DFT results

r2SCAN+rVV10 run on otherwise uncovered (10-10) surface of GaN, reaction In(CH3)2* → InCH3* + CH3* (decomposition of an adsorbed fragment; the group's CH3 moves to a surface Ga atom that is three or more bonds from its site, and its In atom bonds to a surface N atom that is two bonds from its site) at two bonded surface atoms (Ga-H and N-In(CH3)2), 1.32 nm² simulation cell (remark: the surface rearranged as it relaxed) finished: C-Ga distance at the transition state (a bond that the reaction forms) = 2.45 Å, In-N distance at the transition state (a bond that the reaction forms) = 2.26 Å, In-C distance at the transition state (a bond that the reaction breaks) = 2.27 Å, lower bound on the transition state's imaginary frequency = 87 cm-1
r2SCAN+rVV10 run on surface-fluorinated β-Ga2O3(010), 11.6 F nm⁻², ligand transfer F* + Al(CH3)3 → CH3* + AlF(CH3)2, which hands CH3 to a top Ga atom (originally bonded to 3 F and 2 O), in-plane supercell area: 1.37 nm2 (remark: the saddle may be that of another motion; the surface is metastable, as it has a lower form) finished: C-Ga distance at the transition state (a bond that the reaction forms) = 1.94 Å, Al-F distance at the transition state (a bond that the reaction forms) = 2.75 Å, Al-C distance at the transition state (a bond that the reaction breaks) = 2.94 Å, F-Ga distance at the transition state (a bond that the reaction breaks, shorter of two) = 1.93 Å, F-Ga distance at the transition state (a bond that the reaction breaks, longer of two) = 2.01 Å, lower bound on the transition state's imaginary frequency = 53 cm-1